## Si DB (SiO2≡Si•) near the SiO2/strained Si0.75Ge0.25(110) interface (Si0.75Ge0.25 lattice-matched to Si), 1.4 Å into the amorphous SiO2 from interface 1, total charge 0, reaction: Si• + NH3 → Si-NH2 + H
HISS results
remark: one path at one site in one model; the released atom ends up bonded, not free; an end point may not be fully relaxed; the path dips below its end; not checked against measurements
final-state energy, EFS, with the bare neutral dangling bond and NH3 in the gas phase as the energy zero: -0.04 eV

## a Si dangling bond (backed by three Si) near the interface of HfO2/SiO2 on Si(001), 0.6 Å into the Si from interface 4, the lower (001) face of Si against SiO2, total charge 0, reaction: Si• + NH3 → Si-NH2 + H
LC-ωPBE results
remark: one path at one site in one model; the bonds that change differ from those named; the released atom ends up bonded, not free; the products have a lower arrangement; not checked against measurements
final-state energy, EFS, with the bare neutral dangling bond and NH3 in the gas phase as the energy zero: 1.16 eV